At the r2SCAN level, Na2Li2ZnTeO6 (space group C2) shows a number of electrons in occupied 3d states per Zn atom of 9.9, a VBM-referenced center of mass of the occupied Zn 3d partial DOS of -4.09 eV, a number of electrons in occupied 5s states per Te atom of 0.7, a VBM-referenced center of mass of the occupied Te 5s partial DOS of -9.02 eV, a number of electrons in occupied 5p states per Te atom of 1.3 and a VBM-referenced center of mass of the occupied Te 5p partial DOS of -5.10 eV. According to r2SCAN, orthorhombic titanium (space group No. 69) has a number of electrons in occupied 3d states per Ti atom of 3.0 and an occupied Ti 3d band center relative to the Fermi level of -1.05 eV. At the r2SCAN level, monoclinic Ir-Pt-Zn compound IrPt2Zn6 (space group No. 12) shows a number of electrons in occupied 5d states per Ir atom of 8.6, an occupied Ir 5d band center relative to the Fermi level of -2.35 eV, a number of electrons in occupied 5d states per Pt atom of 9.3, an occupied Pt 5d band center relative to the Fermi level of -3.58 eV, a number of electrons in occupied 3d states per Zn atom of 10 and an occupied Zn 3d band center relative to the Fermi level of -7.58 eV. According to r²SCAN+rVV10, triclinic C16H11AgN4O3 (space group No. 2) has a number of electrons in occupied 2p states per N atom of 3.0, a VBM-referenced center of mass of the occupied N 2p partial DOS of -5.25 eV, a number of electrons in occupied 1s states per H atom of 0.6 and a VBM-referenced center of mass of the occupied H 1s partial DOS of -6.49 eV.